Calculated properties

the reaction CH* + O* → OH* + C* on Co(0001) by optB88-vdW//rev-vdW-DF2 (remark: the same calculation in rev-vdW-DF2 missed its lab check) → activation energy relative to the separately adsorbed reactants 1.70 eV
reaction WF6* + SiH3* → WF5* + SiH3F* on the Si-terminated tetragonal WSi2(112) surface by r2SCAN+rVV10//rev-vdW-DF2 (remark: the same calculation in rev-vdW-DF2 missed its lab check; only an estimate, as no saddle converged) → activation energy relative to the separately adsorbed reactants 0.62 eV
reaction SiCl* + H* → HCl* + Si* on Ru/Si-terminated CsCl-type RuSi(110) by r2SCAN+rVV10//rev-vdW-DF2 (remark: the same calculation in rev-vdW-DF2 missed its lab check) → activation energy relative to the separately adsorbed reactants 1.81 eV
the reaction N2H4* + F* → NH2NH* + HF* on Mo(110) precovered with 10.7 F per nm², 1.12 nm² cell by RPBE//rev-vdW-DF2 (remark: the layer rearranges into a higher form than its reference, and a lower one may exist; the layer has a lower arrangement that the search missed) → activation energy relative to the separately adsorbed reactants 1.48 eV